Calculated properties

As4Cs4Li3Ta (space group I-42m) by r2SCAN+rVV10 → formation energy -0.77 eV/atom